Simulation summary

Formula & Functional & Shortest bond from adsorbate Si to surface Si [Å] & Shortest bond from adsorbate Cl to surface Mo [Å] & F-Si bond length within the adsorbate [Å] & Longest Si-Cl bond length within the adsorbate [Å] \\
\hline
SiCl$_3$F on the Mo/Si-terminated (110) surface of tetragonal MoSi$_2$ & rev-vdW-DF2 & 2.42 & 2.56 & 1.61 & 2.35 \\